Simulation summary

* CrWCN (space group P3m1): PBEsol+DMFT theoretical band gap 0.00 eV
* ZrVSb, (100) film, thickness: approx. 8 Å, indexing: ordered cell, substitution: As for outermost Sb: PBEsol+DMFT largest long-lived d-shell local moment in the paramagnetic state 0.921 μB, largest unscreened (instantaneous) d-shell local moment 2.231 μB, effective mass enhancement 1.460